Q: What does DFT (LDA) give for RuPt2Zn (P4/mmm)?
A: The density of states within about 0.2 eV of the Fermi level is 0.889 states/eV per atom and the mean Fermi velocity is 3.826 10⁵ m/s.

Q: What does r²SCAN+SOC give for Zr3Ti3Ge2Sb (No. 189)?
A: The density of states within about 0.2 eV of the Fermi level is 0.423 states/eV per atom.

Task: estimate the hybrid DFT (HSE06) result for Cu2Co2PtNi (No. 123) (+1% biaxial strain in the (001) plane).
Answer: density of states within about 0.2 eV of the Fermi level 0.363 states/eV per atom, spin polarisation near the Fermi level -34.99 % and largest spin moment on one atom 2.363 μB

Q: What does DFT (LDA) give for Ba4SnP (No. 123) (on the lattice of Sr4SnP)?
A: The density of states within about 0.2 eV of the Fermi level is 0.716 states/eV per atom.

Task: estimate the HSE03 result for LaRuRhP2 (No. 119).
Answer: density of states within about 0.2 eV of the Fermi level 0.287 states/eV per atom

Q: What does rSCAN give for HfYB4 (Pmmm)?
A: The density of states within about 0.2 eV of the Fermi level is 0.186 states/eV per atom.

Task: estimate the HSE12 result for CoMn (Pm-3m).
Answer: density of states within about 0.2 eV of the Fermi level 0.616 states/eV per atom, spin polarisation near the Fermi level -57.78 % and largest spin moment on one atom 4.108 μB

Q: What does DFT (LDA) give for MgTiZn (No. 129)?
A: The density of states within about 0.2 eV of the Fermi level is 0.667 states/eV per atom.